DFT results

Zn3Pt12Cr [P4/mmm, No. 123], -0.5% biaxial strain in the (001) plane
functional: HSE
mean atomic volume: 14.7 Å^3/atom